First-principles data

With r2SCAN meta-GGA, we obtain for Si4 Ti1 V1 (Amm2) a theoretical density of 4.34 g/cc, an E_hull (compound itself excluded from the hull) of 105 meV atom⁻¹, a cohesive energy per atom of 5.07 eV per atom and a total density of states (TDOS) at E_F of 0.45 per eV per atom.
With r2SCAN meta-GGA, we obtain for Ca2 F3 P1 Sn1 (P-3m1) a theoretical density of 3.76 g/cc, an E_hull (compound itself excluded from the hull) of 15 meV atom⁻¹ and a cohesive energy per atom of 4.85 eV per atom.
With r2SCAN meta-GGA, we obtain for Ga1 Ir4 Mn7 (I-4m2) a theoretical density of 12.19 g/cc, an E_hull (compound itself excluded from the hull) of -24 meV atom⁻¹, a cohesive energy per atom of 4.93 eV per atom and a total density of states (TDOS) at E_F of 0.46 per eV per atom.
Calculations on SrCr3Ga5 (Pnma) with r2SCAN meta-GGA yield a theoretical density of 5.93 g/cc, a cohesive energy per atom of 3.10 eV per atom and a total density of states (TDOS) at E_F of 0.357 per eV per atom.
Calculations on Hf1 O1 Se1 (P213) with r2SCAN+rVV10 yield a theoretical density of 9.38 g/cc, an E_hull (compound itself excluded from the hull) of 46 meV atom⁻¹ and a cohesive energy per atom of 6.74 eV per atom.
With r2SCAN+rVV10, we obtain for Ta4SnAs5 (C2/m) a theoretical density of 10.70 g/cc, an E_hull (compound itself excluded from the hull) of 47 meV atom⁻¹, a cohesive energy per atom of 5.73 eV per atom and a total density of states (TDOS) at E_F of 0.19 per eV per atom.
Calculations on Hf3 N5 Y1 (Cmcm) with r2SCAN meta-GGA yield a theoretical density of 10.20 g/cc, an E_hull (compound itself excluded from the hull) of 101 meV atom⁻¹ and a cohesive energy per atom of 7.05 eV per atom.
With DFT (PBEsol), we obtain for Fe1 Ge2 Lu1 (Cmcm) a theoretical density of 9.23 g/cc and a total density of states (TDOS) at E_F of 0.61 per eV per atom.